Simulation summary

Crystal  Space group  System  Method  Remark  Result
amorphous Ga-Zn oxide (Ga:Zn = 5:1)  -  O atom (bonded to 2 Ga and 1 Zn; 3.42 Å from the defect) at interstitial H (charge -1; as a hydroxyl; nearest metals Ga at 2.4 Å, Ga at 2.6 Å, Ga at 2.6 Å, Ga at 2.8 Å and Zn at 2.8 Å)  r²SCAN  not checked against measurements; a learned potential made the glass; it may ionize in a larger cell; metals trap two of the electrons, and in HSE06 such forms are almost never as stable as charge +1; includes a lasting rearrangement of the glass; without the cell's charged background, about 0.2 eV higher per unit of positive charge; with the core hole its sign may differ  O 1s BE shift (initial state only) vs. mean O BE of the defect-free film -0.15 eV; initial-state contribution to the O 1s binding energy shift, referenced to the same atom with no defect present -0.07 eV
aqueous cleavage of the Si-Si bond of Si(OH)-Si at a corner of a ten-atom cage cut from silicon and capped with H, as on a (111) face (a cluster model of silicon) by water  -  associative route in pure H₂O, 3 explicit waters in addition to the reactants  LC-ωPBE-D3(BJ)/SMD//B3LYP-D4  this method missed its lab check; the change with temperature is unreliable  log10 k (Eyring, per bond, k in s⁻¹, 80 °C, pure water) -6.6; log10 k (Eyring, per bond, k in s⁻¹, 160 °C, pure water) -4.6
conversion of adsorbed Al(C2H5)2 and adsorbed TaI5 into adsorbed Al(C2H5)2I and adsorbed TaI4 on Al-terminated Al3Ta(110)  -  -  harmonic transition-state theory on optB88-vdW//rev-vdW-DF2  the same calculation in rev-vdW-DF2 missed its lab check on barriers; further bonds break past the saddle  log₁₀(k_−1/s⁻¹), reverse step, per site with θ = 1 for each reacting adsorbate, T = 300 °C -0.3
4H-silicon carbide  -  Cl–F defect pair (Cl_C–F_i), 4H polytype, charge 0, on the C site with 4 Si at 1.88 to 1.90 Å, atom: F with 3 Si at 1.75 to 2.11 Å and 1 Cl at 2.19 Å, part of the defect  r2SCAN ΔSCF  such values missed their lab check, which had only other elements  F 1s core-level binding energy shift relative to substitutional F on the C site in charge state +1 -2.20 eV; initial-state contribution to the F 1s core-level shift relative to substitutional F on the C site in charge state +1 -2.21 eV; final-state relaxation contribution to the F 1s BE shift (reference: F on the C sublattice at charge +1) 0.01 eV
IGZO  P2/m, #10  Rh substituting for Ga (Rh_Ga), ordered cations, spin moment of 1 μB in the +1 charge state and 2 μB in the 0 charge state  DD-r2SCAN  such values missed their lab check  reorganization energy in charge state +1, from the optimized geometry of charge state 0 1.15 eV; HR factor, q = +1, starting at the q = 0 geometry 30; effective vibrational energy ħΩ of the charge +1 state along the +1/0 configuration coordinate 33 meV; reorganization energy in charge state 0, from the optimized geometry of charge state +1 1.30 eV; HR factor, q = 0, starting at the q = +1 geometry 35; effective vibrational energy ħΩ of the charge 0 state along the +1/0 configuration coordinate 33 meV
aqueous cleavage of the Si-O bond of Si(OH)2-O in the ring Si(OH)2O(Si(OH)2O)2 (a cluster model of strained SiO2) by water  -  associative route in pure H₂O, 3 explicit waters in addition to the reactants  ωB97M-V/SMD//B3LYP-D4  this method missed its lab check  Gibbs energy of activation at 25 °C taken as the largest increase from the reactants or any preceding minimum 86.4 kJ mol⁻¹; log10 k (Eyring, per bond, k in s⁻¹, 25 °C, pure water) -2.3
MoO2(CH3)Cl* → MoO2Cl* + CH3* on Mo(321)  -  -  RPBE//rev-vdW-DF2  the barrier may be too low, as DFT didn't follow the whole path  Ea from the adsorbed reactant 0.26 eV
reaction Mo(NH3)(Cp)* → Mo(Cp)* + NH3* on Mo/N-terminated β-Mo2N(001)  -  -  rev-vdW-DF2  this method puts whole depositions too far uphill; the program warned about an electronic state  ΔE_rxn (species adsorbed separately) -0.63 eV